{"formula": "gaseous [BeI2]2", "xc": "PBE0-D3(BJ)", "shortest Be-I distance (centre to ligand) [Å]": 2.198, "longest Be-I distance (centre to ligand) [Å]": 2.363, "intrinsic atomic orbital charge on the central Be [e]": 1.33, "Bader charge on the central Be [e]": 1.60, "distance between the two central atoms [Å]": 2.902}